Computed values

Compound	Symmetry	Case	Theory	Remark	Result
monoclinic HfO2	P21/c	Te on O's site, on the O site with 3 Hf neighbours at a mean 2.08 Å, net spin 0 μB at charge +2 and 1 μB at charge +1	HISS	it has rearranged away from the named sites; one charge is never the lowest (negative U); the host also self-traps holes; such values missed their lab check	photoluminescence linewidth at 0 K for recombination of a valence-band hole with the defect in charge state +1 0.50 eV
beta-silicon nitride	P63/m	arsenic-on-silicon substitution (AsSi), total magnetic moment 0 μB for q = +1 and 1 μB for q = 0	HISS	one charge is never the lowest (negative U); such values missed their lab check	photoluminescence linewidth at 0 K for recombination of a valence-band hole with the defect in charge state 0 0.75 eV